## low-density non-crystalline InGaZnO4 (mass density 4.75 g/cm³), O atom (bonded to 2 In and 1 Ga; 3.41 Å from the defect) at an O vacancy holding one H (charge +1; as H on metal; the missing O was bonded to 3 In; nearest metals In at 2.0 Å, In at 2.2 Å, In at 2.3 Å, Ga at 3.2 Å and Zn at 3.6 Å)
r2SCAN results
remark: such values missed their lab check; a learned potential made the glass
oxygen-17 quadrupolar coupling C_Q: 5.44 MHz
electric-field-gradient (EFG) asymmetry η: 0.61